Calculated properties

formula  case  functional  effective coordination number of Sr  mean bond length of Sr [Å]  effective coordination number of Hf  mean bond length of Hf [Å]  effective coordination number of O  mean bond length of O [Å]
P21/c monoclinic phase of HfO₂ with Sr dopants at 6.25% of cation sites and charge-neutralizing O vacancies at 3.12% of sites  fully relaxed, single Hf₃₀Sr₂O₆₂ SQS  r2SCAN+rVV10  5.8  2.399  6.5  2.118  3.3  2.125